cubic Ca$_{3}$NAs, using the Ca$_{3}$NP cell parameters by DFT (PBE) => lowest optical phonon frequency at Γ (imaginary shown as negative) 96.92 1/cm
GeSi$_{3}$ [#160], +2.4% equibiaxial strain in (0001) by GFN1-xTB (tight binding) => lowest optical phonon frequency at Γ (imaginary shown as negative) 80.11 1/cm
double perovskite MgBa$_{2}$TeO$_{6}$ by MACE-MPA-0 (machine-learned potential) => lowest optical phonon frequency at Γ (imaginary shown as negative) 114.2 1/cm
Sc$_{2}$ZnSiO$_{6}$ [#14] by SevenNet-0+D3(BJ) (machine-learned potential) => lowest optical phonon frequency at Γ (imaginary shown as negative) 107.6 1/cm